Computed values

Q: What does transition-state theory on HSE06-D3(BJ)//r2SCAN+rVV10 give for the reaction SiCl3* → SiCl2* + Cl* (decomposition of an adsorbed fragment; the group's Cl moves to a surface Si atom that is two bonds from its site, and its Si atom bonds to a surface Si atom that is two bonds from its site) at the two atoms of one dimer (Si-SiCl3 and Si-Cl) on Si(001)-(2×1), bare except at the reaction site (slab model with a 2.36 nm² lateral cell) (remark: r2SCAN+rVV10 missed its lab check on barriers; a state with two lone dangling bonds may have a lower, spin-polarized form)?
A: The log k (base 10, s⁻¹), 400 °C is 6.2, the log k (base 10, s⁻¹), 600 °C is 7.8, the log k (base 10, s⁻¹), 800 °C is 8.7 and the log k (base 10, s⁻¹), 1000 °C is 9.4.

Task: estimate the transition-state theory on r2SCAN+rVV10 result for the reaction Sn-O-H* + Hf(NMe2)4 → Sn-O-Hf(NMe2)3* + HNMe2 (next cycle's ligand exchange; following O-H* + SnCl4 → O-SnCl3* + HCl and then O-SnCl3* + H2O → O-SnCl2(OH)* + HCl and then O-SnCl2(OH)* + H2O → O-SnCl(OH)2* + HCl and then O-SnCl(OH)2* + H2O → O-Sn(OH)3* + HCl; the grafted Sn is bonded to one O and one OH of the surface) on α-cristobalite SiO$_{2}$(101) surface with a single-silanol density of 4.9 nm⁻² (slab model with a 1.63 nm² lateral cell) (remark: this method missed its lab check on barriers; a lower path may exist; other bonds change too; the products lie above the transition state).
Answer: log10 of the rate constant in s⁻¹ from the adsorbed state at 100 °C 9.7, log10 of the rate constant in s⁻¹ from the adsorbed state at 200 °C 10.4, log10 of the rate constant in s⁻¹ from the adsorbed state at 300 °C 10.8 and log10 of the rate constant in s⁻¹ from the adsorbed state at 400 °C 11.1

Q: What does transition-state theory on rev-vdW-DF2//r2SCAN+rVV10 give for the reaction H* + H* → H2(g) (recombinative desorption) at neighbouring atoms of two dimers in one row (Si-H and Ge-H) on H-covered Si$_{0.5}$Ge$_{0.5}$(001) 2×1 surface, epitaxially strained by −2.0% to match Si (slab model with a 2.36 nm² lateral cell) (remark: r2SCAN+rVV10 missed its lab check on barriers; one random arrangement of the alloy)?
A: The log k (base 10, s⁻¹), 400 °C is 1.8, the log k (base 10, s⁻¹), 600 °C is 4.7, the log k (base 10, s⁻¹), 800 °C is 6.5 and the log k (base 10, s⁻¹), 1000 °C is 7.8.